Q: What does r2SCAN give for a (111) slab of BaPd2Si2 (Cmcm) (Si termination above Pd)?
A: The direction-averaged surface stress (tensile positive) is 0.2 N/m.

Task: estimate the r2SCAN result for the (10-11) surface of SrZn2N2 (P-3m1) (ending in Zn over N).
Answer: direction-averaged surface stress (tensile positive) 1.8 N/m

Q: What does r2SCAN give for a (0001) slab of Fe3AlGe (R-3m) (half a layer of Ge termination above Fe3Al)?
A: The direction-averaged surface stress (tensile positive) is 0.9 N/m.

Q: What does r2SCAN give for a (001) slab of La2RhAl4Ge2 (I4/mmm) (La termination above Ge)?
A: The direction-averaged surface stress (tensile positive) is 0.0 N/m.

Q: What does r2SCAN give for a (100) slab of rock salt NdN (NdN termination above NdN) (remark: 4f levels left out)?
A: The direction-averaged surface stress (tensile positive) is 2.0 N/m.

Task: estimate the r2SCAN+rVV10 result for a (100) slab of Rb2LiDyBr6 (Fm-3m) (half a layer of Rb2Br2 termination above LiDyBr4) (remark: 4f levels left out).
Answer: direction-averaged surface stress (tensile positive) 0.2 N/m

Q: What does r2SCAN give for a (10-1) slab of tau1-Fe3Al3Si2 (FeSi termination above Al)?
A: The direction-averaged surface stress (tensile positive) is 1.3 N/m.

Task: estimate the r2SCAN result for a (210) slab of cubic BaZrO3 (Pm-3m) (half a layer of BaO termination above ZrO2).
Answer: direction-averaged surface stress (tensile positive) 0.9 N/m

Task: estimate the r2SCAN result for a (0001) slab of Fe2Si (P-3m1) (half a layer of Fe termination above Si).
Answer: direction-averaged surface stress (tensile positive) 0.2 N/m

Task: estimate the r2SCAN result for a (010) slab of Ti3CO2 (Fddd) (Ti termination above TiCO2).
Answer: direction-averaged surface stress (tensile positive) 4.0 N/m

Q: What does r2SCAN give for a (001) slab of Y4GaCBi (Cmcm) (half a layer of Y termination above Y2GaCBi)?
A: The direction-averaged surface stress (tensile positive) is 0.3 N/m.

Q: What does r2SCAN give for a (111) slab of V2C (Pbcn) (V termination above V and V)?
A: The direction-averaged surface stress (tensile positive) is 1.2 N/m.